Computed values

With MACE-MPA-0 (machine-learned potential), we obtain for HfTa6P4 (space group P-6m2, no. 187) a lowest ω_opt(Γ) (< 0 if imaginary) of 54.04 cm^-1. With SevenNet-0 (machine-learned potential), we obtain for MgZn7S5Se3 (space group P3m1, no. 156) a lowest ω_opt(Γ) (< 0 if imaginary) of 27.53 cm^-1. With DFT (PBEsol), we obtain for CaGa2Bi2 (space group P63/mmc) a lowest ω_opt(Γ) (< 0 if imaginary) of 27.37 cm^-1. Calculations on La2YLi3O6 (space group C2/m, no. 12) with SevenNet-l3i5 (machine-learned potential) yield a lowest ω_opt(Γ) (< 0 if imaginary) of 84.72 cm^-1. Calculations on Ba2AgMg4Al3 (space group P-4m2, no. 115) with DFT (PBEsol) yield a lowest ω_opt(Γ) (< 0 if imaginary) of -53.88 cm^-1. Calculations on SnAg2SbBi2 (space group Cm, no. 8) with r2SCAN meta-GGA yield a lowest ω_opt(Γ) (< 0 if imaginary) of 33.48 cm^-1. With PET-OMat-S (machine-learned potential), we obtain for Zr3FeCu (space group Fmmm, no. 69) a lowest ω_opt(Γ) (< 0 if imaginary) of 74.71 cm^-1. Calculations on S (space group I4/mmm) (at 1 GPa) with rVV10 yield a lowest ω_opt(Γ) (< 0 if imaginary) of 186.8 cm^-1. With DFT (PBEsol), we obtain for Sn7Te (space group Fm-3m) a lowest ω_opt(Γ) (< 0 if imaginary) of 14.27 cm^-1. With DFT (PBEsol), we obtain for C15 ZrCo2 ((001) plane strained biaxially by +1%) a lowest ω_opt(Γ) (< 0 if imaginary) of 103.4 cm^-1. With PET-OMAD-S (machine-learned potential), we obtain for HgZn4S2Te3 (space group R3m) a lowest ω_opt(Γ) (< 0 if imaginary) of 19.59 cm^-1. With SevenNet-l3i5 (machine-learned potential), we obtain for SrMgS2O8 (space group R-3) a lowest ω_opt(Γ) (< 0 if imaginary) of 82.35 cm^-1. With N12, we obtain for ordered HgS0.75Se0.25 (space group P-4m2, no. 115) a lowest ω_opt(Γ) (< 0 if imaginary) of 24.66 cm^-1. Calculations on Sr2Pt3CuSn4 (space group P-4m2, no. 115) with PET-OMat-S (machine-learned potential) yield a lowest ω_opt(Γ) (< 0 if imaginary) of -38.00 cm^-1. Calculations on PdCuSn4 (space group P4/mmm, no. 123) with PET-OMAD-S (machine-learned potential) yield a lowest ω_opt(Γ) (< 0 if imaginary) of 66.20 cm^-1. Calculations on indium trifluoride (space group R-3c, no. 167) with DFT (PBEsol) yield a lowest ω_opt(Γ) (< 0 if imaginary) of 109.8 cm^-1, a mean electronic dielectric constant ε∞ of 2.344, a mean long-wavelength refractive index of 1.531 and a birefringence Δn (ne − no) of 0.017. Experiment gives it a refractive index of 1.453 (at 589 nm, only one index listed).